an In dangling bond (backed by two P and one O) with added H near the interface of HfO2 on In-terminated InP(001), 1.0 Å into the InP from interface 2, the lower cation-terminated (001) face of InP against HfO2 / HISS (remark: one site in one model; a lower structure may be missing; not checked against measurements) / H binding energy Eb (free-atom reference, positive if bound, EF at InP midgap): 1.21 eV / energy gain on capture of a neutral H atom from vacuum (Fermi level at the InP conduction-band minimum, positive if exothermic): 2.06 eV
corundum (Al2O3), zinc–vacancy defect pair (Zn_Al–V_Al), energetically preferred configuration in each charge state / DFT-HSE06 (remark: the pair may not be bound; the supercell may bias an open shell's anisotropy; not checked against measurements) / change in charged-state formation energy at EF = VBM, q = -3, hydrostatic ΔV/V = -1.5%: 285 meV / change in charged-state formation energy at EF = VBM, q = -3, hydrostatic ΔV/V = +1.5%: -299 meV / formation enthalpy change of the defect in charge state -3 with -2% equibiaxial strain in the (001) plane, Fermi energy at the valence-band edge: 192 meV / formation enthalpy change of the defect in charge state -3 with +2% equibiaxial strain in the (001) plane, Fermi energy at the valence-band edge: -992 meV / E_form(ε = -1%) − E_form(ε = 0), uniaxial σ ∥ [100], q = -3, EF = EV, lowest-energy orientation: 18 meV / E_form(ε = +1%) − E_form(ε = 0), uniaxial σ ∥ [100], q = -3, EF = EV, lowest-energy orientation: -184 meV
gas-phase reaction SiH3N(CH3)2 + CH3CH(CH3)OH → SiH3OCH(CH3)2 + HN(CH3)2 / CCSD(T)//ωB97X-D3(BJ) / heat of reaction ΔH at 298 K: -41.2 kJ/mol
Al(C2H5)2(hfac) adsorbed on Al/Cu-terminated θ-CuAl2(101), hfac: hexafluoroacetylacetonate / rev-vdW-DF2 / smallest bond length between O of the adsorbate and Al of the surface: 1.86 Å / smallest bond length between C of the adsorbate and Cu of the surface: 2.10 Å / maximum Al-C bond length within the adsorbate: 1.98 Å / longest C-C bond length in the adsorbate: 1.54 Å / maximum Al-O bond length within the adsorbate: 1.95 Å / maximum O-C bond length within the adsorbate: 1.47 Å
Nb impurity at the coincidence interface of (111)-oriented Cu and (0001)-oriented Ru, areal solute density 1/0.72 nm⁻², commensurate 13:12 surface cells, θ = 16.1°, ε(Ru) = -2.7%, -2.7% / RPBE (remark: the same calculation in r2SCAN missed its lab check; an idealized interface, with no sites tried inside the Ru; the conductor would break within itself first) / free-surface minus interface segregation energy per solute atom (Rice-Wang, negative = embrittling), with the solute on the Cu fracture surface: 0.99 eV
decomposition of surface-bound Si3H8 to surface-bound SiH3SiHSiH3 and H on Si-terminated IrSi(011) (b < a < c) bearing an F precoverage of 5.1 per nm², surface cell area 1.57 nm² / r2SCAN+rVV10//rev-vdW-DF2 (remark: the same calculation in rev-vdW-DF2 missed its lab check on clean surfaces' barriers; a bond is so stretched that an adsorbate may be little more than its pieces; an adsorbed state may be short-lived; the saddle is mainly another motion than the bond's breaking) / transition-state energy relative to the separately adsorbed products: 2.52 eV
amorphous In-Zn oxide (In:Zn = 1:5), O atom (of a hydroxyl; neighbours Zn at 2.03 Å (which has 4 O), In at 2.24 Å (6 O), In at 2.26 Å (5 O); H at 1.011 Å; 1.01 Å from the defect) at interstitial H (charge +1; as a hydroxyl; nearest metals Zn at 2.3 Å, Zn at 2.4 Å, In at 2.5 Å, In at 2.7 Å and Zn at 2.9 Å) / LAK with a full core hole on r2SCAN geometries (remark: such values missed their lab check; a learned potential made the glass) / O K-edge XAS onset shift vs. the same atom in the defect-free structure: 1.67 eV / O K-edge absorption centroid shift relative to the same atom without the defect: 1.42 eV
gallium zinc oxide (amorphous, 5 Ga per 1 Zn), O atom (bonded to 3 Ga; 3.53 Å from the defect) at interstitial H (charge -1; as H on metal; nearest metals Zn at 1.7 Å, Ga at 1.7 Å, Ga at 2.6 Å, Ga at 2.6 Å and Ga at 3.3 Å) / DFT-r2SCAN (remark: not checked against measurements; a learned potential made the glass; usually not the lowest form at this charge; without the cell's charged background, about 0.2 eV higher per unit of positive charge; with the core hole its sign may differ) / O 1s XPS binding energy shift (initial-state approximation) referenced to the mean of all O sites in the defect-free film: -0.10 eV / O 1s binding energy shift in the initial-state approximation, relative to the same atom without the defect: 0.02 eV
reaction RuCp2* + O* → Ru(cyclo[CCHCHCHCH])(Cp)* + OH* on Ru(0001) / harmonic transition-state theory on rev-vdW-DF2 (remark: this method missed its lab check on barriers; an adsorbate's ring lies on the surface, and has nearly left its metal) / lg(k_rev/s⁻¹) at 300 °C, site-normalised, unit coverages: -9.4
amorphous In-Ga-Zn oxide (In:Ga:Zn = 2:3:1), O atom (bonded to 3 Ga; 3.94 Å from the defect) at interstitial H (charge -1; as H on metal; nearest metals In at 1.9 Å, In at 2.0 Å, Ga at 2.7 Å, In at 3.1 Å and Zn at 3.2 Å) / LAK on r2SCAN geometries (remark: such values missed their lab check; a learned potential made the glass; usually not the lowest form at this charge; includes a lasting rearrangement of the glass) / ¹⁷O C_Q: 4.82 MHz
4H-SiC(000-1)–H (one H per topmost C) after Cl substitution at 12.2 sites per nm², removal of one surface atom as CCl4(g), 0.98 nm² surface cell / rev-vdW-DF2//r2SCAN+rVV10 (remark: not checked against measurements; a rebuilt layer, which a real surface needn't reach; an upper bound; on the hexagonally stacked one of this polytype's two terraces) / ΔE_rem (minimum over sites found, any ligands supplied by the surface): 9.29 eV
reaction Sc(cyclo[C(CH2)CHCHCHCH])(MeCp)2* → Sc(MeCp)2* + cyclo[C(CH2)CHCHCHCH]* on Sc/Si-terminated ScSi(010) (axes c < a < b) / optB88-vdW//rev-vdW-DF2 (remark: the same calculation in rev-vdW-DF2 missed its lab check; an adsorbate's ring lies on the surface, and has nearly left its metal) / activation energy from the adsorbed reactant: 0.48 eV
interstitial O near the interface of SiO2 on the polar faces of Al0.25Ga0.75N, 0.5 Å into the amorphous SiO2 from interface 2, the N face, (000-1), of Al0.25Ga0.75N against SiO2, bonded to 1 Ga + 1 Si at charge +2, bonded to 1 Ga + 1 Si at charge -2 / TASK (remark: one site in one model; includes a wider rearrangement of the stack; the defect moves or rebonds away from this site; an unsure charge correction; its depth differs with its charge; the same calculation in HSE06 missed its lab check) / Hubbard U of the defect level, U_eff, with q = -1 as the middle charge state: -2.40 eV
GaP (F-43m), interstitial Cu at the coherent twin boundary on (111), a rotation twin, charge +1 / r2SCAN (VASP) / Bader charge of Cu at the lowest-energy site in the fault: 0.3 e / distance from Cu to its nearest P neighbour at the most energetically favourable site in the fault: 2.389 Å / Q_Bader(Cu), far from the fault: 0.3 e / d_min(Cu–P) far from the fault: 2.393 Å
interstitial N beneath the mixed Si/Ti-terminated (131) surface of C54 TiSi2, Miller indices for a < b < c, nitrogen at 1.4 atoms/nm², lowest-energy site 2.15–4.3 Å deep / BEEF-vdW on rescaled rev-vdW-DF2 geometries (remark: the same calculation in rev-vdW-DF2 missed its lab check on pure metals) / absorption energy of N relative to NH3(g) − 3/2 H2(g) (negative = exothermic): 1.50 eV / energy relative to the N adatom: 2.15 eV
indium gallium oxide (amorphous, 1 In per 5 Ga), O atom (bonded to 2 In and 2 Ga; 2.61 Å from the defect) at an O vacancy holding one H (charge -1; as H on metal; the missing O was bonded to 4 Ga; nearest metals Ga at 1.4 Å, Ga at 1.8 Å, Ga at 2.3 Å, Ga at 2.5 Å and Ga at 3.3 Å) / DFT-r2SCAN (remark: not checked against measurements; a learned potential made the glass; it may ionize in a larger cell; metals trap two of the electrons, and in HSE06 such forms are almost never as stable as charge +1; without the cell's charged background, about 0.2 eV higher per unit of positive charge; with the core hole its sign may differ) / O 1s XPS binding energy shift (initial-state approximation) referenced to the mean of all O sites in the defect-free film: -0.19 eV / O 1s binding energy shift in the initial-state approximation, relative to the same atom without the defect: -0.40 eV
(0001) face of beta-Si3N4 bearing 6.0 NH2 and 6.0 NH species per square nanometre, C atom (in a molecule with no bond to the surface; bonded to 4 C) of intact adsorbed tBuCOOH, surface coverage 0.67 nm⁻² / HSE06 ΔSCF on r2SCAN+rVV10 geometries (remark: its lab check passed, but had no case like this) / binding energy Eb of the carbon 1s level with respect to the vacuum level of the surface without adsorbates (calibrated to one measured line): 289.65 eV
Ta2C (P-3m1), N trapped at a vacancy of C, N next to 6 Ta / r2SCAN+rVV10 on rescaled r2SCAN geometries (remark: not checked against measurements) / interstitial N–vacancy binding energy without zero-point correction (positive = attractive): 3.22 eV / zero-point-corrected vacancy binding energy E_bind of interstitial N (ZPE from r2SCAN, positive when binding is favorable): 3.23 eV
gaseous SiMeCl, name: chloro(methyl)silicon / binary-encounter-Bethe (BEB) theory on G0W0 levels//ωB97X-D3(BJ) (remark: not checked against measurements) / electron energy at the ionization cross section maximum: 64 eV
wurtzite BeO, fluorine–lithium defect pair (F_O–Li_Be), energetically preferred configuration in each charge state / HSEsol (remark: not checked against measurements) / minimum principal component of the elastic dipole tensor for q = 0 (positive = expansive): 6.4 eV / intermediate eigenvalue of the elastic dipole tensor in charge state 0 (positive for lattice expansion): 7.3 eV / maximum eigenvalue of the elastic dipole tensor Pij for q = 0 (positive = expansive): 7.9 eV
gaseous CoCp(NMe3), name: (cyclopentadienyl)(trimethylamine)cobalt / ωB97M-V//ωB97X-D3(BJ) / ground-state multiplicity: 3
low-density a-InGaZnO4 model with ρ = 5.53 g·cm⁻³, Ga atom (bonded to 4 O; to 5 O without the defect; 2.26 Å from the defect) at an O vacancy (charge +2; the missing O was bonded to 1 In, 1 Ga and 2 Zn; nearest metals Zn at 1.5 Å, Ga at 2.3 Å, In at 2.4 Å, Ga at 3.2 Å and Zn at 3.3 Å) / DFT-r2SCAN (remark: not checked against measurements; a learned potential made the glass; without the cell's charged background, about 0.2 eV higher per unit of positive charge; with the core hole its sign may differ) / Ga 1s XPS binding energy shift (initial-state approximation) referenced to the mean of all Ga sites in the defect-free film: -0.46 eV / Ga 1s binding energy shift in the initial-state approximation, relative to the same atom without the defect: -0.38 eV
the gas-phase oxidative addition Rh(MeCp) + CH3OH → RhH(CH3O)(MeCp) / CCSD(T)//ωB97X-D3(BJ) (remark: the same calculation in ωB97M-V missed its lab check on activation energies; its basis overbinds saddles with such heavy atoms, so the barrier is probably too low) / ΔH‡(298 K) relative to separated reactants on the singlet surface: -32.2 kJ/mol
substitutional B on a threefold-coordinated Ge site with three Ge neighbors near the HfO2/Ge(001) interface, 0.6 Å deep in Ge, interface 2, bottom Ge(001)/HfO2 interface / DFT-HSE06 (remark: one site in one model; not checked against measurements) / passivation reaction energy (negative if exothermic) exchanging atoms with α-rhombohedral B and Ge (Fermi level at mid-gap of Ge): 1.47 eV
clean W(110), C atom (bonded to 2 H and 2 C; C-C 1.52 Å) of intact adsorbed BuNH2, surface coverage 0.88 nm⁻² / r2SCAN ΔSCF on r2SCAN+rVV10 geometries (remark: not checked against measurements) / core-level C 1s binding-energy shift (relative to C bonded to 2 H and 2 C in gaseous BuNH2, 1.52 and 1.52 Å from its heavy neighbours, after adding the adsorbate-free surface's work function): -0.62 eV / initial-state part of the C 1s shift (relative to C bonded to 2 H and 2 C in gaseous BuNH2, 1.52 and 1.52 Å from its heavy neighbours, after adding the adsorbate-free surface's work function): 1.29 eV / final-state (screening) part of the C 1s shift (relative to C bonded to 2 H and 2 C in gaseous BuNH2, 1.52 and 1.52 Å from its heavy neighbours, after adding the adsorbate-free surface's work function): -1.91 eV
monoclinic ZrO2 (P2_1/c, No. 14), substitutional molybdenum on the zirconium site, charge -1, spin 3/2, about C1 symmetry, nucleus: Zr with 7 O at 2.06 to 2.27 Å, 3.18 Å from the atom with the most spin / PBEsol on HSE06 geometries / Voronoi spin population of the atom: 0.009 electrons
gallium zinc oxide (amorphous, 1 Ga per 1 Zn), Zn atom (bonded to 4 O; 3.40 Å from the defect) at an O vacancy (charge +2; the missing O was bonded to 2 Ga and 1 Zn; nearest metals Ga at 1.9 Å, Zn at 2.0 Å, Ga at 2.7 Å, Ga at 3.3 Å and Zn at 3.4 Å) / DFT-r2SCAN (remark: not checked against measurements; a learned potential made the glass; without the cell's charged background, about 0.2 eV higher per unit of positive charge; with the core hole its sign may differ) / Zn 1s XPS binding energy shift (initial-state approximation) referenced to the mean of all Zn sites in the defect-free film: 0.64 eV / Zn 1s binding energy shift in the initial-state approximation, relative to the same atom without the defect: 0.03 eV
Ge(100)-(2×1), with one SH and one H on each dimer, and every SH on the same side of the row, Ti atom (in Cl3Ti; bonded to 3 Cl, and to S of the surface) of the adsorbed product of the step S-H* + TiCl4 → S-TiCl3* + HCl, coverage 0.78 per nm² / r2SCAN on r2SCAN+rVV10 geometries (remark: the product may have lower forms) / net Bader charge of the titanium atom in the ground state: 1.91 e
orthorhombic Hf0.5Zr0.5O2(100) on amorphous SiO2, Zr atom (bonded to 6 O at 1.99 to 2.47 Å; 2.3 Å from the defect's centre; 1.5 Å into the orthorhombic Hf0.5Zr0.5O2 from the interface) at an O vacancy (charge +2; 0.4 Å into the orthorhombic Hf0.5Zr0.5O2 from the interface) in a stack / DFT-HSE06 (remark: one small model of the interface; the alloy is an ordered stand-in) / q_IAO(Zr) in the ground state: 1.65 e
clean Rh(111), C atom (bonded to 3 H and C) of intact adsorbed HNEtMe, surface coverage 1.01 nm⁻² / RPBE ΔSCF on r2SCAN+rVV10 geometries (remark: not checked against measurements) / core-level C 1s binding-energy shift (relative to C bonded to 3 H and C in gaseous HNEtMe, after adding the adsorbate-free surface's work function): -0.96 eV
the gas-phase reaction AlMeCl2(PH3) → AlMeCl2 + PH3 / ωB97M-V//PBE0-D3(BJ) (remark: this method missed its lab check) / ΔGr at 298 K and 1 bar: 13 kJ/mol / ΔGr at 500 K and 1 bar: -17 kJ/mol / ΔGr at 700 K and 1 bar: -46 kJ/mol
zinc-blende ZnS(110), with one H2S for each top Zn, a third of them split into SH and H, Cl atom (in Cl5Si2; bonded to Si; accepting an H bond from S; one of 5 alike) of the adsorbed product of the step S-H* + Si2Cl6 → S-Si(SiCl3)Cl2* + HCl (SiCl3 = trichlorosilyl), coverage 0.82 per nm² / PBEsol ΔSCF on r2SCAN+rVV10 geometries (remark: its lab check passed, but had no case like this; the surface is metastable, as it has a lower form; the product may have lower forms) / binding energy Eb of the chlorine 2p3/2 level with respect to the vacuum level of the surface without adsorbates (calibrated to one measured line): 204.72 eV